DFT results

Task: estimate the DD-PBE0 on HSE06 geometries result for Hf on Al's site next to Zr on Al's site in alpha-Al2O3 (R-3c) (charge +1, spin 1/2, about C3 symmetry, nucleus: Al with 6 O at 1.81 to 2.01 Å, 3.65 Å from the atom with the most spin, mean of 3 alike).
Answer: ²⁷Al quadrupolar coupling constant 2.65 MHz and Voronoi atomic spin population ρ 0.001 electrons

Q: What does DD-PBE0 on HSE06 geometries give for a Si atom occupying an Al lattice site adjacent to a Zn atom occupying an Al lattice site in 2H-aluminum nitride (charge +1, spin 1/2, about C1 symmetry, nucleus: Al with 4 N at 1.87 to 1.91 Å, 1.91 Å from the atom with the most spin)?
A: The ²⁷Al quadrupolar coupling constant is 5.12 MHz and the Voronoi atomic spin population ρ is -0.003 electrons.